Calculated properties

We ran r2SCAN on V_O–S complex near the a-Al₂O₃/a-InGaZnO₄ interface (5.1 Å into the amorphous Al2O3 from interface 1) (remark: one site in one model; a metastable level in HSE06; the same calculation in HSE06 missed its lab check) and found that its +2/+1 CTL referenced to the VBM of amorphous InGaZnO₄ is 1.44 eV and its +1/0 CTL referenced to the VBM of amorphous InGaZnO₄ is 0.49 eV.
When a Ga vacancy with added H near the interface of amorphous SiO2 on amorphous InGaZnO4 (model 2) (2.4 Å into the amorphous InGaZnO4 from interface 1) is calculated with HISS (remark: one site in one model; a metastable level in HSE06; the glass itself may hold the carrier; the defect moves or rebonds away from this site; includes a wider rearrangement of the stack; its depth differs with its charge; the same calculation in HSE06 missed its lab check), the 0/-1 CTL referenced to the VBM of amorphous InGaZnO₄ is 2.97 eV.